DFT results

ωB97M-V/SMD//B3LYP-D4 with no outer waters gives the aqueous half-reaction [WOF2(OH)(H2O)2] + H⁺ + e⁻ ⇌ [WF2(OH)2(H2O)2] (remark: this method missed its lab check; the method's mean absolute error on like measurements is 0.49 V) a standard reduction potential on the SHE scale of -0.72 V.
PBE0-D3(BJ)/SMD//B3LYP-D4 with no outer waters gives the aqueous half-reaction [WO2F2(OH)(H2O)]⁻ + H⁺ + e⁻ ⇌ [WOF2(OH)2]⁻ + H2O (remark: the same calculation in ωB97M-V/SMD missed its lab check; the method's mean absolute error on like measurements is 0.38 V) a standard reduction potential on the SHE scale of -0.49 V.
r2SCAN-D4/SMD//B3LYP-D4 with no outer waters gives the reduction half-reaction of [WOF2(OH)2]⁻ in aqueous solution, [WOF2(OH)2]⁻ + H2O + H⁺ + e⁻ → [WF2(OH)3(H2O)]⁻ (remark: the same calculation in ωB97M-V/SMD missed its lab check; the method's mean absolute error on like measurements is 0.26 V) a standard reduction potential on the SHE scale of -1.35 V.
r2SCAN-D4/SMD//B3LYP-D4 with no outer waters and a literature proton hydration energy predicts that the aqueous half-reaction [WOF(OH)2(H2O)2] + e⁻ ⇌ [WF(OH)4(H2O)]⁻ (remark: the same calculation in ωB97M-V/SMD missed its lab check; the method's mean absolute error on like measurements is 0.26 V) has a standard reduction potential on the SHE scale of -1.54 V.
LC-ωPBE-D3(BJ)/SMD//B3LYP-D4 with no outer waters gives the aqueous half-reaction [TiOCl2(OH)2]²⁻ + H2O + H⁺ + e⁻ ⇌ [TiCl2(OH)3(H2O)]²⁻ (remark: the same calculation in ωB97M-V/SMD missed its lab check; the method's mean absolute error on like measurements is 0.44 V) a standard reduction potential on the SHE scale of -0.36 V.
ωB97M-V/C-PCM//B3LYP-D4 with no outer waters and a literature proton hydration energy predicts that the 1−/2− redox pair of [TiF2(OH)3(H2O)] in aqueous solution (remark: the same calculation in ωB97M-V/SMD missed its lab check) has a standard reduction potential on the SHE scale of -1.63 V.